Calculated properties

- Si dangling bond back-bonded to two Si and one O near the HfSiO4/Si(001) interface, 0.6 Å into the Si from interface 2, the lower (001) face of Si against HfSiO4, total charge +1, reaction: Si-H → bare Si + H in a nearby bond: hybrid DFT (HSE06) (remark: one path at one site in one model; this method missed its lab check) transition-state energy relative to the neutral passivated site and a hole at the silicon valence-band edge 2.28 eV